DFT results

RuZr5Sb3 (P63/mcm) | r²SCAN | resistivity times mean free path along worst axis: 26.5 ×10⁻¹⁶ Ω m²